| formula | case | method | remark | result |
|---|---|---|---|---|
| HCl adsorbed on OH-terminated amorphous SiO₂ (4.1 OH nm⁻²) | molecularly adsorbed at 0.69 per nm² | r2SCAN+rVV10 | one small patch, and a learned potential made the glass; the surface is metastable, as it has a lower form | min. d(H···O), H-bond with the adsorbed molecule's Cl-H as the donor 1.63 Å; largest change in chlorine-hydrogen bond length on adsorption 0.062 Å |
| reaction of the F⁻ anion with GeCl₃–OGeH₃ (model compound for GeO₂) that cleaves the Ge–O linkage in water | associative alternative to the lowest reaction path identified, at 1 M etchant with 3 more explicit waters | ωB97M-V/C-PCM//B3LYP-D4 | this method missed its lab check | Gibbs energy of activation at 25 °C taken as the largest increase from the reactants or any preceding minimum 49.7 kJ mol⁻¹ |
| Cu₂O(100) with 5.6×10¹⁴ cm⁻² bridging OH (copper native oxide model) | HfCl4 adsorbed, 1.43 nm² supercell | transition-state theory on r2SCAN+rVV10 | not checked against measurements | Arrhenius Ea for molecular desorption at 250 °C 1.71 eV; log10 of the frequency factor for molecular desorption in s⁻¹ at 250 °C 17.1; log10[k_des,mol (s⁻¹)] at 150 °C -3.2; log10[k_des,mol (s⁻¹)] at 250 °C 0.7; log10[k_des,mol (s⁻¹)] at 350 °C 3.3; log10[k_des,mol (s⁻¹)] at 450 °C 5.2 |
| 4H-CSi | tantalum dopant on a silicon site, 4H structure, k site of the Si sublattice, defect charge +1 | HSE | from a small supercell, whose images affect the defect strongly | Ta–C interatomic distance (3 closest C neighbours) 2.01 Å; harmonic tantalum–carbon stretch constant for the 3 closest carbon atoms 18.2 eV/Å²; Ta–C distance (4th nearest C atom) 2.03 Å; bond-stretching force constant k between Ta and its 4th closest C atom 16.3 eV/Å² |